formula & symmetry & theory & result \\
\hline
YbAs & Fm-3m & r²SCAN & average Bader volume of Yb 15.8 Å³; average Bader volume of As 32.4 Å³ \\
CrRb2As2 & No. 72 & r2SCAN+rVV10 & average Bader volume of Rb 30.7 Å³; average Bader volume of Cr 13.7 Å³; average Bader volume of As 42.8 Å³ \\
RhTaGe & No. 216 & r²SCAN & average Bader volume of Ta 14.8 Å³; average Bader volume of Rh 19.7 Å³; average Bader volume of Ge 17.8 Å³ \\
Pd2CuS4 & No. 65 & r²SCAN & average Bader volume of Cu 13.6 Å³; average Bader volume of Pd 14.2 Å³; average Bader volume of S 20.3 Å³ \\
PtRh3Y2Ge4 & No. 115 & r²SCAN & average Bader volume of Y 15.4 Å³; average Bader volume of Rh 20.1 Å³; average Bader volume of Pt 22.0 Å³; average Bader volume of Ge 15.9 Å³ \\
In3Ni2Sr2 & No. 12 & r²SCAN & average Bader volume of Sr 20.8 Å³; average Bader volume of Ni 20.7 Å³; average Bader volume of In 27.5 Å³ \\
HfMgSc2N & No. 123 & r²SCAN & average Bader volume of Sc 14.3 Å³; average Bader volume of Mg 10.6 Å³; average Bader volume of Hf 36.2 Å³; average Bader volume of N 14.5 Å³ \\
AlSc2La & No. 123 & r²SCAN & average Bader volume of La 34.7 Å³; average Bader volume of Sc 16.9 Å³; average Bader volume of Al 31.3 Å³ \\
Mg3CrN3 & Cmcm & r²SCAN & average Bader volume of Mg 5.2 Å³; average Bader volume of Cr 15.4 Å³; average Bader volume of N 16.7 Å³ \\
CsCuC2 & P42/mmc & r²SCAN & average Bader volume of Cs 42.7 Å³; average Bader volume of Cu 29.8 Å³; average Bader volume of C 19.1 Å³ \\
ordered Ba0.5Sr0.5CrO4 & No. 148 & r²SCAN & average Bader volume of Ba 23.6 Å³; average Bader volume of Sr 17.6 Å³; average Bader volume of Cr 7.1 Å³; average Bader volume of O 16.0 Å³ \\
Bi2HfSr & No. 166 & r2SCAN+rVV10 & average Bader volume of Sr 20.7 Å³; average Bader volume of Hf 17.6 Å³; average Bader volume of Bi 43.7 Å³ \\
Sn3Ir4MgLa2 & No. 115 & r²SCAN & average Bader volume of La 22.0 Å³; average Bader volume of Mg 6.0 Å³; average Bader volume of Ir 26.7 Å³; average Bader volume of Sn 19.5 Å³ \\
Ni4MgSc & No. 216 & r²SCAN & average Bader volume of Sc 10.7 Å³; average Bader volume of Mg 5.7 Å³; average Bader volume of Ni 15.5 Å³ \\
MnNi2Si & No. 123 & r²SCAN & average Bader volume of Ni 11.6 Å³; average Bader volume of Mn 9.8 Å³; average Bader volume of Si 12.7 Å³ \\
SnPtCu2 & No. 59 & r²SCAN & average Bader volume of Cu 11.8 Å³; average Bader volume of Pt 19.8 Å³; average Bader volume of Sn 15.9 Å³ \\